Sn2GeSi5 (R3m, #160), aluminum at the silicon position (AlSi) (next to 4 Si), 1 in 20 | r²SCAN | density of states within about 0.4 eV of the Fermi level 0.131 states/eV per atom
indium aluminum arsenide (InAl5As6) (P-3m1, #164) | RPBE | density of states within about 0.4 eV of the Fermi level 0.248 states/eV per atom
HfZr3CN3 (Amm2, #38) | optB86b-vdW | density of states within about 0.4 eV of the Fermi level 0.277 states/eV per atom
NbW2MoS8 (Pmm2), neutral S-on-W antisite (site 1 of 2), 24-atom cell | DFT-LDA | density of states within about 0.4 eV of the Fermi level 0.189 states/eV per atom
FePt4Ni3 intermetallic (P-4m2, #115) | AM05 | density of states within about 0.4 eV of the Fermi level 1.209 states/eV per atom | spin polarisation near the Fermi level -31.76 % | largest spin moment on one atom 2.924 μB
Hf2Zr2Nb2C3N3 (Pm) | r2SCAN+rVV10 | density of states within about 0.4 eV of the Fermi level 0.247 states/eV per atom
CoPtCu intermetallic (P3m1, #156), ruthenium at the cobalt position (RuCo), 25% Ru | GGA-PBEsol | density of states within about 0.4 eV of the Fermi level 1.026 states/eV per atom | spin polarisation near the Fermi level -36.71 % | net spin moment of the cell 7.014 μB | largest spin moment on one atom 1.750 μB
tantalum palladium sulfide (Ta2PdS6), tungsten at the tantalum position (WTa) in a sheet, 16.7% W | GGA-PBE | density of states within about 0.4 eV of the Fermi level 0.169 states/eV per atom
Ni2GeSi (Pmc21, #26) | GGA-PBE | density of states within about 0.4 eV of the Fermi level 0.290 states/eV per atom
W9Ge6Si10Sb2 (Cm), close pair | r²SCAN | density of states within about 0.4 eV of the Fermi level 0.212 states/eV per atom | interaction energy of the pair (negative for attraction) -0.131 eV
In2NP (R3m), neutral P vacancy, 28-atom cell | r²SCAN (remark: doubtful: the average over energy may be far from the value at the Fermi level itself, and can even change the other way) | density of states within about 0.4 eV of the Fermi level 0.085 states/eV per atom
magnesium nickel hydride (MgNiH2) (P4/mmm, #123), neutral magnesium monovacancy (VMg), under +1% of biaxial strain in the (001) plane (on the ordered crystal's own axes), 32-atom cell | GGA-PBEsol | density of states within about 0.4 eV of the Fermi level 0.178 states/eV per atom